First-principles data

rev-vdW-DF2 predicts that cyclic CH2CH2CH2CH2CH2 adsorbed on the Mo(111) surface (remark: this method missed its lab check) has an adsorption energy (negative if bound) of -0.53 eV and a formation energy (against CH4(g) and H2(g)) of 2.93 eV.
harmonic transition-state theory on optB88-vdW//rev-vdW-DF2 gives the reaction Mo(NH2)(HF)F4* → Mo(NH2)F4* + HF* on Mo/N-terminated β-Mo2N(001) (remark: the same calculation in rev-vdW-DF2 missed its lab check on barriers; the program warned about an electronic state; no saddle, as the path falls straight to the products; a reactant or product has no intact minimum; further bonds break past the saddle) a log10 of the backward rate constant in s⁻¹ (300 °C, per site at unit coverages) of -6.4.
PBEsol on HSE06 geometries gives a zinc–zinc defect pair (ZnGa–ZnGa) in IGZO (space group P2/m) (Ga and Zn ordered in rows, charge 0, spin 1, about C2h symmetry, nucleus: In with 6 O at 2.16 to 2.21 Å, 3.27 Å from the atom with the most spin, mean of 2 alike) (remark: a mean over unlike nuclei or directions; not a gapped ground state in this method) a quadrupole coupling eQVzz/h of ¹¹⁵In of 177 MHz and a net spin on the atom (in its Voronoi cell) of -0.001 electrons.
r²SCAN gives a C dangling bond (backed by three Si) with added SH near the interface of SiO2 on the polar faces of 4H-SiC (C-face (000-1) 4H-SiC under study at interface 2 with SiO2, defect depth 0.9 Å in the 4H-SiC) (remark: one site in one model; shallow levels aren't counted; a lower structure may be missing) a stable charge with the Fermi level at the VBM of 4H-SiC of 1 e and a stable charge with the Fermi level at the CBM of 4H-SiC of 0.00 e.
r2SCAN ΔSCF on r2SCAN+rVV10 geometries predicts that a C atom (in C2H6In; bonded to 3 H and In; one of 2 alike) of reacted InMe3 (split into C2H6FIn (with F from the slab, with no bond to the surface) and CH3 (on Si)) on Si(100)-(2×1):F with F–Si–Si–F dimers (0.85 nm⁻² coverage) (remark: not checked against measurements; other products may be lower) has a core-level C 1s binding-energy shift (relative to C bonded to 3 H and In in gaseous InMe3) of 0.41 eV, an initial-state part of the C 1s shift (relative to C bonded to 3 H and In in gaseous InMe3) of 1.65 eV and a final-state (screening) part of the C 1s shift (relative to C bonded to 3 H and In in gaseous InMe3) of -1.24 eV.
RPBE//rev-vdW-DF2 gives CCN(a) → CN(a) + C(a) on a tetragonal WSi2(112) slab terminated by Si an activation barrier from the adsorbed reactant of 1.68 eV.
r²SCAN predicts that C on O's site in rutile SnO2 (space group P42/mnm) (charge +2, C1 symmetry, local vibrational mode: the 3rd highest of 3, mainly a stretch of Sn-C) (remark: may lie within the host's longitudinal optical band) has a share of the mode's kinetic energy (on an O 1.27 Å from the defect's C) of 0.37, a share of the mode's kinetic energy (on an O 1.31 Å from the defect's C) of 0.34, a share of the mode's kinetic energy (on the defect's C) of 0.21 and an angle of the motion from the c axis (for the defect's C) of 59 degrees.
r2SCAN+rVV10 gives one Cu adatom at the triangular-microfaceted B step of the Ir(111) surface (remark: the program warned about an electronic state) an energy at the step's foot relative to the terrace of -0.694 eV.